Formula, Space group, System, Functional, Remark, Surface energy [J/m2]
VO2(B), C2/m, (100) surface, r2SCAN, -, 0.82
PbLa₃O₆ (110), C2/c, -, r2SCAN, -, 0.70
Cs2Zn3S4, Ibam, (010) surface, r2SCAN, -, 0.33
MnSn2O6, P42/mnm, (100) surface, r2SCAN, -, 1.36
YZn11Al, C2/m, (110) surface, r2SCAN, -, 1.00
Ti₄CO (112), I4₁md, -, r2SCAN, -, 2.42
Sb₄Te₂Se (0001), R3̄m, -, r2SCAN+D4, -, 0.16
Ir₃Cu (110), Pm3̄m, -, r2SCAN, -, 2.25
BaSnSb₂ (312), I4/mcm, -, r2SCAN+rVV10, -, 0.61
L10 PdAu (101), P4/mmm, -, r2SCAN, -, 1.23
AlB2-type TaB2, P6/mmm, (10-11) surface, PBEsol, -, 1.86
BeRh₂O₄ (211), Pnma, -, r2SCAN, may be polar, 2.10
chalcopyrite CdGeP₂ (103), I4̄2d, -, r2SCAN+rVV10, -, 0.92
YMoO3, Pnma, (010) surface, r2SCAN, may be polar, 1.77
NbW2B4, Immm, (017) surface, r2SCAN, -, 2.71
ordered Hf₀.₁₂₅Zr₀.₈₇₅ (112̄0), P6̄m2, -, r2SCAN, -, 1.79
Ir6Al2B, Fm-3m, (111) surface, r2SCAN, -, 2.37
SiSe, Pnma, (011) surface, r2SCAN+rVV10, -, 0.18
Gd₃GaO₆ (221), Cmc2₁, -, r2SCAN, may be polar, 1.19
C36 Laves phase MgNi₂ (101̄1), -, -, r2SCAN+rVV10, -, 2.06
AuSb (100), Fm3̄m, -, r2SCAN+rVV10, -, 0.68
MgSn (201), P4/mmm, -, r2SCAN, -, 0.49
Tm₂CdIn₅ (041), Pbam, -, r2SCAN, -, 0.86
ScNi4As2, P42/mnm, "(211) surface, no spin", r2SCAN, -, 1.47